| Crystal | Space group | System | Functional | Remark | Partial charge from Bader analysis [e] | Shortest O-Si interatomic distance [angstrom] |
|---|---|---|---|---|---|---|
| SiO2 | P3121 | (10-10) surface, α-quartz structure, 17.0 Å slab, a corrugated cut whose sides interlock by 1.15 Å, with O outermost on both sides, reconstructed in a cell of 7.31 × 7.31 Å at 96°, on one of the slab's two faces, for the O atom 1.04 Å below the outermost atom | DFT (r2SCAN) | the slab may have begun to change phase, so it may depend on the thickness; may depend on the slab's thickness | -1.62 | 1.634 |